- amorphous SiO2 with a surface concentration of 1.4 free –OH sites/nm², etch step (*O)2SiF2 + HF(g) + HF(g) → (*O)SiF3 + *OH + HF(g) (HF breaking the Si-O back bond, with a second HF as the proton's relay; once the site has reacted with 1 HF), Si site with initial bond lengths Si-F 1.58, 1.58 Å and Si-O 1.59, 1.61 Å, breaking the 1.59 Å bond, 1.45 nm² cell: HSE06-D3(BJ)//r2SCAN+rVV10 with a ωB97M-V cluster correction (remark: r2SCAN+rVV10 missed its lab check on barriers; one patch of a glass that a learned potential made; one site of one small amorphous model; other bonds change too; the surface is metastable, as it has a lower form) energy barrier from the adsorbed reactants to the transition state 1.38 eV, ETS (relative to separated reactants) 0.45 eV